Computed values

Formula	Space group	Functional	Remark	ΔH_mix relative to Sr2TiPtO6 (I4/m) and Ca2TiPtO6 (I4/m) [meV per atom]
SrCaTiPtO6	I-4, no. 82	r2SCAN	doubtful: the cell and its end members may not have kept one structure	5.851